DFT (PBEsol) run on Al5Ni2Ti (#139), neutral aluminum vacancy defect (13-fold site), 32-atom supercell finished: density of states within about 0.4 eV of the Fermi level = 0.429 states/eV per atom
DFT (PBEsol) run on TaNi6In (P4/mmm), Mn substituting for Ni (next to 2 In, 8 Ni and 2 Ta), 1 in 24 finished: density of states within about 0.4 eV of the Fermi level = 0.486 states/eV per atom, spin polarisation near the Fermi level = -24.12 %, net spin moment of the cell = 3.245 μB, largest spin moment on one atom = 2.746 μB
r2SCAN meta-GGA run on Cr3WHf2 (#166), neutral chromium antisite on the hafnium site, 24-atom supercell (remark: doubtful) finished: density of states within about 0.4 eV of the Fermi level = 0.680 states/eV per atom, net spin moment of the cell = 0.074 μB, largest spin moment on one atom = 3.017 μB, spin polarisation near the Fermi level = 11.72 %
WC run on AlBaGe (#194) finished: density of states within about 0.4 eV of the Fermi level = 0.507 states/eV per atom
HSE06 hybrid DFT run on ScB4 (P4/mbm) finished: density of states within about 0.4 eV of the Fermi level = 0.103 states/eV per atom
AM05 run on CuNi4Co3 (#99), rhodium atom occupying a cobalt lattice site (next to 8 Co and 4 Cu), with 8.33% rhodium finished: density of states within about 0.4 eV of the Fermi level = 1.243 states/eV per atom, spin polarisation near the Fermi level = -58.60 %, net spin moment of the cell = 27.97 μB, largest spin moment on one atom = 1.692 μB
HSE06 hybrid DFT run on SnZn2Pt9 (#123) finished: density of states within about 0.4 eV of the Fermi level = 0.536 states/eV per atom
DFT (PBEsol) run on Mg5CdGa2 (Amm2) finished: density of states within about 0.4 eV of the Fermi level = 0.336 states/eV per atom
DFT (PBEsol) run on ScBaSi (#129), antimony atom occupying a silicon lattice site, substituted fraction x = 1/8 finished: density of states within about 0.4 eV of the Fermi level = 0.859 states/eV per atom
BEEF-vdW run on Zr5InN4 (#12) finished: density of states within about 0.4 eV of the Fermi level = 0.595 states/eV per atom
AM05 run on AlFe3Si2 (#123), cobalt atom occupying an iron lattice site (next to 4 Al, 6 Fe and 4 Si), substituted fraction x = 1/12 finished: density of states within about 0.4 eV of the Fermi level = 0.543 states/eV per atom
r2SCAN+D4+SOC run on La3P2S (#164), neutral phosphorus antisite on the sulfur site, 54-atom supercell finished: density of states within about 0.4 eV of the Fermi level = 0.282 states/eV per atom
HSE06 hybrid DFT run on Ti6SnPb (F4132) finished: density of states within about 0.4 eV of the Fermi level = 0.967 states/eV per atom
HSEsol run on SnGe3Si10 (#160) finished: density of states within about 0.4 eV of the Fermi level = 0.053 states/eV per atom
DFT (PBEsol) run on Sc3As2Te (#139), neutral scandium self-interstitial, 30-atom supercell finished: density of states within about 0.4 eV of the Fermi level = 0.523 states/eV per atom
DFT-LDA run on MnTe2 (#63), niobium atom occupying a manganese lattice site, substituted fraction x = 1/8 finished: density of states within about 0.4 eV of the Fermi level = 0.552 states/eV per atom, spin polarisation near the Fermi level = -6.81 %, net spin moment of the cell = 2.189 μB, largest spin moment on one atom = 2.947 μB
HISS run on MoP (#156), calcium atom occupying a molybdenum lattice site, substituted fraction x = 1/18 finished: density of states within about 0.4 eV of the Fermi level = 0.310 states/eV per atom
DFT-LDA run on SnLa4SbSe2 (#10), neutral antimony antisite on the selenium site (site 2 of 2), 32-atom supercell finished: density of states within about 0.4 eV of the Fermi level = 0.320 states/eV per atom
DFT (PBEsol) run on Pt7Cu (Fm-3m), Co substituting for Cu, 1 in 4 (remark: doubtful) finished: density of states within about 0.4 eV of the Fermi level = 1.194 states/eV per atom, net spin moment of the cell = 4.18 μB, largest spin moment on one atom = 2.205 μB
HSE06 hybrid DFT run on HfAuCu4 (F-43m) finished: density of states within about 0.4 eV of the Fermi level = 0.341 states/eV per atom
r2SCAN+SOC run on Cr3Hf2Si (#194) finished: density of states within about 0.4 eV of the Fermi level = 0.862 states/eV per atom
DFT (PBEsol) run on YCoGa5 (P4/mmm), Fe substituting for Co, 1 in 4 finished: density of states within about 0.4 eV of the Fermi level = 0.334 states/eV per atom
r2SCAN+SOC run on hexagonal ZrO, lutetium atom occupying a zirconium lattice site (6-fold site), substituted fraction x = 1/18 finished: density of states within about 0.4 eV of the Fermi level = 0.128 states/eV per atom
WC run on La8Ge5Te (#82), neutral germanium vacancy defect (site 2 of 2), 28-atom supercell finished: density of states within about 0.4 eV of the Fermi level = 0.884 states/eV per atom
HSEsol run on Mg4Ca3 (#176) finished: density of states within about 0.4 eV of the Fermi level = 0.625 states/eV per atom
HSE12s run on ScY4Se7 (#8), neutral yttrium vacancy defect (site 2 of 4), 36-atom supercell finished: density of states within about 0.4 eV of the Fermi level = 0.001 states/eV per atom
r2SCAN meta-GGA run on MgNiAu6 (P4/mmm), Co substituting for Ni, 1 in 4 finished: density of states within about 0.4 eV of the Fermi level = 0.429 states/eV per atom, spin polarisation near the Fermi level = -19.06 %, net spin moment of the cell = 2.675 μB, largest spin moment on one atom = 2.094 μB
TM run on Hf2ScYP4 (#10), antimony atom occupying a phosphorus lattice site (next to 3 Hf, 1 Sc and 2 Y), substituted fraction x = 1/16 finished: density of states within about 0.4 eV of the Fermi level = 0.339 states/eV per atom
TM run on Al2GaPt4Y (#166) finished: density of states within about 0.4 eV of the Fermi level = 0.262 states/eV per atom
HISS run on MoNb4Si3 (#15), tungsten atom occupying a molybdenum lattice site, substituted fraction x = 1/4 finished: density of states within about 0.4 eV of the Fermi level = 0.436 states/eV per atom
r2SCAN+rVV10 run on HfFePtAl (F-43m), neutral Hf vacancy, 32-atom cell finished: density of states within about 0.4 eV of the Fermi level = 0.495 states/eV per atom, spin polarisation near the Fermi level = -2.69 %, net spin moment of the cell = 13 μB, largest spin moment on one atom = 2.599 μB
HSE06 hybrid DFT run on Pt2CuAl (Pmmm), neutral Al vacancy, 32-atom cell finished: density of states within about 0.4 eV of the Fermi level = 0.236 states/eV per atom